r2SCAN+rVV10 gives amorphous La60Ga40 oxide (remark: a learned potential made the glass) a mass per unit volume of 5.89 g/cm3.
r2SCAN+rVV10 predicts that amorphous Te62Sb29Ge9 (remark: a learned potential made the glass) has a mass per unit volume of 5.72 g/cm3.
r2SCAN+rVV10 gives amorphous Ge44Se35Te21 (remark: a learned potential made the glass) a density (d) of 4.976 g/cm3, an elastic modulus of 24.938 GPa, an average CN of 2.850, a bond length (mean) of 2.558 Å and a formation energy per atom of -0.075 eV/atom.
r2SCAN+rVV10 gives amorphous Ta79La14Al7 oxide (remark: a learned potential made the glass) a density (d) of 7.102 g/cm3, an elastic modulus of 84.546 GPa, an average number of nearest neighbors per cation of 5.739, a bond length (mean) of 2.046 Å and a formation energy per atom of -3.136 eV/atom.
r2SCAN+rVV10 predicts that amorphous Al2O3-MgO-SiO2 (42.9 mol% Al2O3 and 10 mol% SiO2, balance MgO) (remark: a learned potential made the glass) has a density (d) of 3.045 g/cm3, an elastic modulus of 135.392 GPa, an average number of nearest neighbors per cation of 4.551, a bond length (mean) of 1.867 Å and a formation energy per atom of -3.125 eV/atom.
r2SCAN+rVV10 gives amorphous HfO0.94N0.71 (remark: a learned potential made the glass) a mass per unit volume of 10.0 g/cm3.
r2SCAN+rVV10 gives amorphous Si0.87B0.13O1.16N0.52 (remark: a learned potential made the glass) a density (d) of 2.414 g/cm3, an elastic modulus of 101.295 GPa, an average number of nearest neighbors per cation of 3.833, a bond length (mean) of 1.640 Å and a formation energy per atom of -2.222 eV/atom.
r2SCAN+rVV10 gives amorphous Zr0.55Hf0.45O2 (remark: a learned potential made the glass) a density (d) of 7.137 g/cm3, an elastic modulus of 133.742 GPa, an average number of nearest neighbors per cation of 6.420, a bond length (mean) of 2.119 Å and a formation energy per atom of -3.668 eV/atom.
r2SCAN+rVV10 gives amorphous Al51Y28Si21 oxide (remark: a learned potential made the glass) a mass per unit volume of 3.63 g/cm3.
r2SCAN+rVV10 gives amorphous Se81Si14Ge5 (remark: a learned potential made the glass) a density (d) of 3.857 g/cm3, an elastic modulus of 12.105 GPa, an average CN of 2.380, a bond length (mean) of 2.330 Å and a formation energy per atom of -0.170 eV/atom.
r2SCAN+rVV10 gives amorphous La0.51Al0.34Zr0.15O1.22N0.23 (remark: a learned potential made the glass) a mass per unit volume of 5.25 g/cm3.
a learned potential predicts that amorphous Al2O3-MgO-SiO2-TiO2 (34.7 mol% MgO, 15.3 mol% SiO2 and 11.1 mol% TiO2, balance Al2O3) has a mass per unit volume of 2.896 g/cm3, a number density of atoms of 83.445 atoms/nm³ and a coordination number averaged over all cations of 4.506.
r2SCAN+rVV10 gives amorphous Al0.54Si0.26Hf0.2O1.09N0.42 (remark: a learned potential made the glass) a density (d) of 4.596 g/cm3, an elastic modulus of 161.323 GPa, an average number of nearest neighbors per cation of 4.704, a bond length (mean) of 1.885 Å and a formation energy per atom of -2.653 eV/atom.
r2SCAN+rVV10 predicts that amorphous Hf0.65Sc0.35O0.73N0.73 (remark: a learned potential made the glass) has a mass per unit volume of 8.14 g/cm3.
r2SCAN+rVV10 gives amorphous Si0.54Al0.46O0.87N0.6 (remark: a learned potential made the glass) a mass per unit volume of 2.92 g/cm3.
r²SCAN predicts that amorphous Fe85P15 (remark: a learned potential made the glass) has a density (d) of 7.233 g/cm3, an average CN of 12.418, a bond length (mean) of 2.570 Å and a formation energy per atom of -0.056 eV/atom.